DFT results

Q: What does DFT (LDA) give for a nanosheet of monoclinic TaSnSe4 (P2/m) (number of layers: 1)?
A: The vacuum work function is 5.56 eV.

Q: What does DFT-PBEsol give for aluminum at the magnesium position (3-fold site) in trigonal Mg2AsI (P3m1) (-0.75% biaxial strain in the (0001) plane (indexed on the ordered cell), 1 in 18) (remark: doubtful)?
A: The ΔE_sub is 0.99 eV.

Task: estimate the DFT (LDA) result for chlorine at the carbon position in rhombohedral TaNbCN (R3m) (1 out of 7).
Answer: density of electronic states g(E) within roughly 0.4 eV on either side of the Fermi level 0.387 states/eV per atom

Q: What does PET-MAD-S 1.6 (machine-learned potential) give for a (010)-oriented monoclinic ZrTaN2 surface (C2/m) (t_film = 7.6 Å)?
A: The surface energy per unit area is 2.56 J/m2.

Q: What does PBE+D3(BJ) give for a neutral S vacancy in Pt2SSe3 (Cm) (36-atom cell)?
A: The density of electronic states g(E) within roughly 0.4 eV on either side of the Fermi level is 0.282 states/eV per atom.

Q: What does DFT-r2SCAN give for orthorhombic FeSbO4 (Cmmm)?
A: The maximum atom-resolved spin moment is 3.931 μ_B.

Task: estimate the PBE+D3 result for a sheet of InGaS2 (R3m) (1 layer) (remark: doubtful).
Answer: VBM depth below vacuum 6.21 eV

Task: estimate the EAM (force field) result for monoclinic AlFe3Co (Cm) (remark: doubtful: the cell and its end members may not have kept one structure).
Answer: alloy formation enthalpy from the I4/m parent compounds Fe4Co and Al4Co -100.2 meV per atom